With PBEsol at r²SCAN's lattice, we obtain for the nitrogen–phosphorus complex (N_P–P_In) in zinc-blende InP (q = 0, C3v) (remark: further local modes may be missing) a mean N–In distance over 3 neighbors of the defect N atom in a 64-site cell with one k-point of 2.124 angstrom and a mean P–P distance (defect P to 3 neighbours, 64-site cell, 1 k-point) of 2.292 angstrom.
Calculations on [WO3(C2H3NO2)]²⁻ in aqueous solution (distorted trigonal bipyramidal, singlet, ligand bound by 1 O on N and 1 carbonyl O; ligand, in any protonation state: acetohydroxamate) with B3LYP-D4/C-PCM with no outer waters yield a highest harmonic vibrational frequency of 3149 1/cm.
Calculations on an O atom (neighbours Ga at 1.83 Å (which has 4 O), Ga at 1.87 Å (4 O), Zn at 2.07 Å (4 O)) in amorphous Ga-Zn oxide (Ga:Zn = 1:1) (defect-free, quenched sample 6, 1 eV broadening, energy scale calibrated to ZnO's measured peak) with r²SCAN with half a core hole (remark: not checked against measurements; a learned potential made the glass) yield a σ_abs at the only O K-edge peak of 1.45 Mb.
Calculations on an ordered monolayer of the thiol C6H6S (R-SH → RS* + H*, R = phenyl, H* on a surface anion) on bare MgO(100) (3.25 molecules per nm², 2 per cell) with BEEF-vdW on rev-vdW-DF2 geometries (remark: this kind of calculation missed its lab check; such changes were mostly too negative; protons moved, so the layer isn't quite the equation's product) yield a work function change upon coating (vacuum level shift, no band bending) of 0.61 eV.
With r2SCAN, we obtain for a Zn atom (with a share of the trapped electrons; neighbours O at 1.96, 2.07 and 2.26 Å; nearest metal Zn at 2.45 Å; 1.64 Å from the defect) at an O vacancy (charge 0; the missing O was bonded to 4 Zn; nearest metals Zn at 1.6 Å, Zn at 1.8 Å, Zn at 1.8 Å, Zn at 2.9 Å and Zn at 3.1 Å) in amorphous In-Ga-Zn oxide (In:Ga:Zn = 1:3:6) (remark: such values missed their lab check; a learned potential made the glass) an electric quadrupole interaction constant C_Q(⁶⁷Zn) of 21.5 MHz and an EFG tensor asymmetry of 0.82.
Calculations on Er-substituted Pbca Hf0.5Zr0.5O2 (antipolar orthorhombic), Er/(all cations) = 6.25%, compensating O vacancy site fraction = 1.56% (lattice-matched to the polar phase's (111) plane under -2% biaxial strain, own minimum-energy orientation, cation disorder from a single Hf15Zr15Er2O63 SQS) with r2SCAN (remark: not checked against measurements) yield a smallest pseudocubic lattice constant of 5.006 angstrom, a middle pseudocubic lattice parameter of 5.074 angstrom and a long-axis lattice parameter of the pseudocubic cell of 5.224 angstrom.
Calculations on NbSi2 (P6_222, no. 180) (C40 phase, pure shear stress on the (0001) plane in the [-12-10] direction) with RPBE (remark: not checked against measurements) yield a γ_eng at τ_peak of 21 %.
Calculations on interstitial H (charge -1; 7.3 Å into the Si from the interface; nearest its centre are H at 0.0 Å, Si at 1.7 Å and Si at 2.5 Å) in a stack of fully strained Si0.5Ge0.5 on Si(001) with PBEsol on HSE06 geometries (remark: atoms' shifts narrowly missed their lab check; one small model of the interface) yield a defect-induced initial-state Si 2p core-level shift for one atom 1.7 Å from the defect center of -0.38 eV, a change in Si 2p binding energy on introducing the defect (initial-state model, 3-atom average at 2.5 Å from the defect centre) of -0.29 eV, a change in Si 2p binding energy on introducing the defect (initial-state model, 3-atom average at 2.6 Å from the defect centre) of -0.38 eV, a change in Si 2p binding energy on introducing the defect (initial-state model, 3-atom average at 2.9 Å from the defect centre) of -0.23 eV, a defect-induced initial-state Si 2p core-level shift for one atom 4.2 Å from the defect center of -0.47 eV and a change in Si 2p binding energy on introducing the defect (initial-state model, 5-atom average at 4.4 Å from the defect centre) of -0.21 eV.
With r²SCAN+rVV10, we obtain for the band of the W-O stretch of O bonded to Hf and three W (the 3rd highest in wavenumber of 3 such; one mode per cell) at the reacting site after the step HfCl4 → HfCl3* + Cl* on W(110), with half a layer of O in threefold hollows (2×1) (1.1 nm² cell) (remark: not checked against measurements; the product may have lower forms) an IR intensity per cell from the dynamic dipole normal to the surface of 0.5 km/mol.
Calculations on an O vacancy with added N near the interface of amorphous HfO2 on amorphous SiO2 (1.5 Å into the amorphous SiO2 from interface 1) with HSE06 (remark: one site in one model; a metastable level; this method missed its lab check) yield a thermodynamic charge-state transition energy (+1/0) measured from the valence band top of amorphous HfO2 of 2.09 eV and a thermodynamic charge-state transition energy (0/-1) measured from the valence band top of amorphous HfO2 of 1.60 eV.
Calculations on the (V_O + N) complex near the SiO2/4H-SiC interface, polar faces (0.7 Å into the a-SiO2 from interface 2, (000-1) C face of 4H-SiC in contact with SiO2) with TASK (remark: one site in one model; the same calculation in HSE06 missed its lab check) yield an E(+1/0) − EV in terms of the 4H-SiC valence band edge of 0.26 eV and an E(0/-1) − EV in terms of the 4H-SiC valence band edge of 1.68 eV.
With PBE0-D3(BJ) on r²SCAN+rVV10 geometries, we obtain for the reaction Al-O + H2 → Al-H + H-O of one molecule with one Al-O bond in non-crystalline Al3O3N (at one 1.78 Å bond picked for a low product, with the attacked Al bonded to 4 O and 1 N, and the leaving O to 3 Al at angles of 131° and 134° to the bond) (remark: barely checked against measurements; a learned potential made the glass; other bonds change too; probably about 0.2 eV too low, to judge by coupled cluster on molecules; the search is unsure in glasses with a metal; the attacked bond doesn't fully break) a reaction barrier measured from the free molecule and the empty glass of 1.44 eV and an ETS − E(lowest state of the molecule beside the bond) of 0.84 eV.
Calculations on a Cl atom (bonded to 2 Al of the surface) of the adsorbed product of the step TiCl4 → TiCl3* + Cl* on bare (10-10) face of AlN (surface coverage 1.08 nm⁻²) with PBEsol ΔSCF on r²SCAN+rVV10 geometries (remark: not checked against measurements; the product may have lower forms) yield a Cl 2p3/2 core-level shift (CLS) from the line of Cl bound to Ti in gas-phase TiCl4 of -2.40 eV.
With r²SCAN+rVV10, we obtain for the reaction Mg-O + HCl → Mg-Cl + H-O of one molecule with one Mg-O bond in non-crystalline MgSiO3 (for cleavage of one typical Mg–O bond of length 2.35 Å, Mg center bound to 6 O, departing O bound to 1 Si and 3 Mg, angles at O of 79°, 113° and 126° to the bond) (remark: this method missed its lab check on reaction energies; a learned potential made the glass; other bonds change too; the search is unsure in glasses with a metal; the molecule splits at another bond first) an energy of the product minus that of the free molecule plus the empty glass of 0.78 eV.
With harmonic transition-state theory on rev-vdW-DF2, we obtain for SiH3Cl(ads) → SiH2Cl(ads) + H(ads) on C54 TiSi2(111) (Si termination, C6H6 precoverage 1.7 nm⁻²) (1.82 nm² surface supercell) (remark: this method missed its lab check on clean surfaces' barriers; a pose with a barely broken bond is lower; an adsorbed state may be short-lived) a log10(k1/s⁻¹), forward step, T = 200 °C of 12.7, a log10(k1/s⁻¹), forward step, T = 300 °C of 12.7 and a log10(k1/s⁻¹), forward step, T = 400 °C of 12.8.
Calculations on the (10-10) face of β-Si3N4 (4.5 NH2 + 4.5 NH per nm²) after adsorption of 6.0 HF per nm² (surface unit cell of 1.32 nm²) with r²SCAN+rVV10 yield a mean Bader charge of added H bonded to 1 N of 0.43 e and a mean H-N bond length for added H bonded to 1 N of 1.034 angstrom.
With r²SCAN on r²SCAN+rVV10 geometries, we obtain for a surface O atom (bonded to 2 Hf, and to Si of the adsorbate; level with the adsorbate-free surface's top heavy atom) beside intact adsorbed SiF4 on HfO2(001) (monoclinic, clean surface) (surface coverage 0.95 nm⁻²) (remark: the surface is metastable, as it has a lower form; at best metastable, as a reacted form is lower; a bond of the surface opens) a net Bader charge of the oxygen atom in the ground state of -1.49 e and a final-state Bader charge of O, including the core-hole charge of -0.86 e.
With G0W0@ωB97X-D3(BJ)//ωB97X-D3(BJ), we obtain for gaseous Ir(allyl)2 (name: bis(allyl)iridium) (remark: not checked against measurements) an electron binding energy of occupied level 13, numbered downward from the highest with degenerate levels taken together of 13.3 eV, an electron binding energy of occupied level 14, numbered downward from the highest with degenerate levels taken together of 14.1 eV, an electron binding energy of occupied level 15, numbered downward from the highest with degenerate levels taken together of 14.7 eV, an electron binding energy of occupied level 16, numbered downward from the highest with degenerate levels taken together of 16.3 eV, an electron binding energy of occupied level 17, numbered downward from the highest with degenerate levels taken together of 18.6 eV and an electron binding energy of occupied level 18, numbered downward from the highest with degenerate levels taken together of 21.6 eV.
Calculations on an O atom (bonded to Mo) of intact adsorbed MoOCl4 on ZrO2(-111) (monoclinic, clean surface) (surface coverage 0.75 nm⁻²) with HSE06 ΔSCF on r²SCAN+rVV10 geometries (remark: its lab check passed, but had no case like this; partly dissociated, with a bond stretched by over 18%) yield an O 1s binding energy (referenced to the vacuum level of the adsorbate-free surface, calibrated to one measured line) of 536.79 eV and a XPS chemical shift of O 1s from the substrate component of 1.61 eV.
With HSE06 on r²SCAN geometries, we obtain for an In atom (neighbours O at 2.06, 2.14, 2.16, 2.18, 2.29 and 2.42 Å; nearest metal Ga at 3.08 Å; 3.84 Å from the defect) at an O vacancy holding one H (charge 0; as H on metal; the missing O was bonded to 2 In, 1 Ga and 1 Zn; nearest metals In at 2.0 Å, Zn at 2.2 Å, Ga at 2.4 Å, In at 2.9 Å and Ga at 3.5 Å) in In-Ga-Zn oxide (amorphous, 2:3:1 metal atomic ratio) (remark: a learned potential made the glass; it may ionize in a larger cell; this form is never the stable one in HSE06) an integrated s spin density within the atom's PAW sphere of 0.002 electrons, an α minus β p-electron population in the atom's PAW sphere of 0.003 electrons and a d component of the site-projected spin magnetisation (PAW sphere) of 0.001 electrons.
With PBEsol, we obtain for the polar Pca2₁ phase of Hf0.5Zr0.5O2 with 6.25 cat.% Sn ((111) film, +2% biaxial strain, Hf15Zr15Sn2O64 SQS cell, homogeneous polarization switching with polar and spacer layers interchanged) (remark: not checked against measurements) a ΔE between final and initial polarization states, E_final − E_initial, with dopants kept on their original sites of 0.3 meV per formula unit and a spontaneous polarisation along c, taken as half the switched charge of 45.5 μC/cm2.
With PBEsol on r²SCAN geometries, we obtain for vacancy-mediated cobalt diffusion in TaN (P-62m, no. 189) (Ta-site substitutional–vacancy pair, vacancy also on the Ta site) (remark: not checked against measurements; may not be converged with the cell's size) an Eb(solute–vacancy), with Eb > 0 for attraction of -0.08 eV.
With r2SCAN, we obtain for C diffusion along the Σ17 (410)[001] symmetric tilt grain boundary in fcc Ag (remark: this method missed its lab check) a substitutional C energy relative to the most stable C site there of 0.63 eV and an E(C_i) − E(most stable C state there) of 0.00 eV.
With r²SCAN-D4/SMD//B3LYP-D4, we obtain for aqueous Ga-P scission with H3PO4 as the etching species (Ga(OH)2(H2O)-PH2 cluster for GaP) (explicit solvation by 3 further H2O, 1 mol dm⁻³ etchant, mechanism in which the metal first coordinates the new ligand) (remark: this method missed its lab check; the change with temperature is unreliable; the metal has fewer neighbors than in many solids, so may react far more easily than its film; the metal may hold too few waters; ωB97M-V's barriers on metals are below measured ones) a lg(k/s⁻¹) per bond from Eyring theory at 80 °C and c(etchant) = 1 mol/L of 4.9 and a lg(k/s⁻¹) per bond from Eyring theory at 160 °C and c(etchant) = 1 mol/L of 6.4.
Calculations on the reaction Si-CH3 + CH3OH → Si-OCH3 + CH4 of one molecule with one Si-CH3 bond in OSG (SiCOH) with one methyl group per three Si atoms (modeled as Si30C10O55H30) (representative 1.83 Å Si–C bond, attacked Si with O at 1.61, 1.62, 1.64 Å and C at 1.83 Å, leaving C bonded to 3 H and 1 Si, angles to the bond 110°, 111°, 112°) with r²SCAN on r²SCAN+rVV10 geometries (remark: not checked against measurements; the glass is a bond-switching model) yield an energy of the pre-reaction complex relative to the gas-phase molecule and the bare glass of 0.12 eV.
With r²SCAN+rVV10//rev-vdW-DF2, we obtain for OCHCHCO* → OCCHCO* + H* on Rh(100) (remark: the same calculation in rev-vdW-DF2 missed its lab check) a transition-state energy relative to the adsorbed reactant of 0.83 eV and an apparent activation energy relative to the gas-phase reactant of -2.70 eV.
With ωB97M-V/SMD//B3LYP-D4, we obtain for the aqueous cleavage of the Ge-Si bond of Ge(SiH3)(OH)F-SiH3 (a cluster model of SiGe) by HF (3 further explicit waters, etchant at 1 mol/L, associative path) (remark: this method missed its lab check; ωB97M-V's barriers for Ge and SiGe are far above those from measured etch rates) a gas-phase electronic energy component of the Gibbs free energy of activation at 25 °C of 139.8 kJ mol⁻¹, a continuum solvation component of the Gibbs free energy barrier at 25 °C of -35.4 kJ mol⁻¹, a vibrational zero-point term in the activation Gibbs energy at T = 25 °C of 3.7 kJ mol⁻¹, a thermal enthalpy component of the free energy barrier at 25 °C of 0.1 kJ mol⁻¹ and an entropic component of the activation free energy (−TΔS, 25 °C) of 49.8 kJ mol⁻¹.
Calculations on the band of the torsion of CH3 bonded to C (2 modes per cell) at the reacting site after the step Si-H* + Mo(NtBu)2(NMe2)2 → Si-Mo(NtBu)2(NMe2)* + HNMe2 on H-terminated Si(100)-(2×1) (one H per dimer atom) (1.2 nm² supercell) with r²SCAN+rVV10 (remark: not checked against measurements; the product may have lower forms) yield an IR intensity per cell from the dynamic dipole normal to the surface of 0.1 km/mol.
With optB86b-vdW, we obtain for an antiparallel bilayer of CdI2-type ZnCl2 on HfS2 in AbC AcB stacking (sites lettered from the bottom, anions in capitals, strained to a common lattice) (remark: not checked against measurements) a distance from the top atomic plane of the lower layer to the bottom atomic plane of the upper layer of 3.038 angstrom, an electrostatic potential jump from the vacuum below to the vacuum above of 88.2 mV, an interlayer shear frequency ωS in the rigid-layer model of 16.9 1/cm and a layer-breathing phonon frequency with the layers treated as rigid of 34.8 1/cm.
With PBEsol, we obtain for Li/Hf co-substituted wurtzite AlN with cation-site fractions of 2.08% Li and 4.17% Hf (zero pressure, single Al45Hf2LiN48 SQS realization, lowest switching path found with all atoms free to move independently, 48 f.u.) (remark: not checked against measurements) a switching barrier Eb of 79.0 meV per formula unit.
With r²SCAN+rVV10, we obtain for the reaction O-H* + TaCl5 → O-TaCl4* + HCl (first ligand exchange) on hydroxylated hexagonal La2O3(0001), with 10.0 OH per nm² (1.20 nm² cell) (remark: not checked against measurements; other bonds change too) an adsorption energy before reaction (negative if bound) of -4.10 eV.
Calculations on an O atom (neighbours Ga at 1.93 Å (which has 4 O), Ga at 1.93 Å (4 O), Zn at 1.99 Å (4 O), Zn at 2.20 Å (4 O); 2.36 Å from the defect) at an O vacancy (charge +2; the missing O was bonded to 1 In, 2 Ga and 1 Zn; nearest metals In at 2.2 Å, Ga at 2.3 Å, Ga at 2.3 Å, Zn at 2.4 Å and Ga at 3.2 Å) in In-Ga-Zn oxide (amorphous, 1:2:1 metal atomic ratio) with HSE06 ΔSCF on r²SCAN geometries (remark: not checked against measurements; a learned potential made the glass; includes a lasting rearrangement of the glass; without the cell's charged background, about 0.2 eV higher per unit of positive charge) yield a core-electron binding energy shift ΔCEBE of O 1s from the O mean in the defect-free film of 1.49 eV.